First-principles data

HSEsol gives calcium nitride (11-20) in P-3m1, No. 164 (film 7.7 angstroms in thickness) (remark: doubtful: it includes the strain energy of another functional's geometry) a surface energy of 1.09 J/m2.
GAM predicts that Hf3NbCN2 (010) in Imm2, No. 44 (film 11.3 angstroms in thickness) (remark: doubtful: it includes the strain energy of another functional's geometry) has a surface energy of 1.32 J/m2.
LDA predicts that orthorhombic BaCu2S2 (001) (film 20.4 angstroms in thickness) (remark: doubtful: it includes the strain energy of another functional's geometry) has a surface energy of 0.98 J/m2.
PET-OMAD-S (machine-learned potential) gives Mg4IrPtIn2 (11-20) in P-6m2, No. 187 (film 9.2 angstroms in thickness) a surface energy of 1.03 J/m2.
r²SCAN predicts that SrPd2Al (10-10) in P63/mmc, No. 194 (film 11.3 angstroms in thickness) has a surface energy of 1.29 J/m2.
PBEsol+D3(BJ) predicts that SrTe3 (100) in P-421m, No. 113 (film 3.9 angstroms in thickness) has a surface energy of 0.70 J/m2.
r2SCAN+SOC predicts that ScAg8Zn2 (110) in C2/m, No. 12 (film 11.9 angstroms in thickness) (remark: doubtful: it includes the strain energy of another functional's geometry) has a surface energy of 1.25 J/m2.
HSE predicts that MgScRhZn (110) in F-43m, No. 216 (film 11.3 angstroms in thickness) (remark: doubtful: it includes the strain energy of another functional's geometry) has a surface energy of 1.27 J/m2.
r2SCAN+SOC gives Sc5Bi (010) in Cmmm, No. 65 (film 20.9 angstroms in thickness) (remark: doubtful: it includes the strain energy of another functional's geometry) a surface energy of 1.50 J/m2.
r2SCAN+SOC gives MgSc2Fe (110) in P4/mmm, No. 123 (film 4.4 angstroms in thickness) a surface energy of 1.19 J/m2.
GGA-PBEsol gives TaMnRuGa (110) in F-43m, No. 216 (film 8.5 angstroms in thickness) a surface energy of 2.37 J/m2.
MACE-MPA-0 (machine-learned potential) gives the (100) surface of CoTi2S4 in C2/m (11.0 Å film) a surface energy of 1.99 J/m2.
r2SCAN+rVV10 predicts that the (001) surface of Ba2PbF6 in Immm (6.4 Å film) has a surface energy of 0.62 J/m2.
HSE predicts that SrCuZnGe2 (100) in P4/nmm, No. 129 (film 8.6 angstroms in thickness) (remark: doubtful: it includes the strain energy of another functional's geometry) has a surface energy of 0.82 J/m2.
GGA-PBEsol gives PdAuBi4 (001) in P21/c, No. 14 (film 10.2 angstroms in thickness) a surface energy of 0.41 J/m2.
r²SCAN gives the (110) surface of CrPd4 in I4/m (8.6 Å film) (remark: not the ground state) a surface energy of 1.83 J/m2.